First-principles data

Q: What does r2SCAN+U give for Tl2NiF4 (I4/mmm, tetragonal)?
A: The unsigned on-site spin magnetic moment (Ni, w/ SOC) is 1.73 μ_B.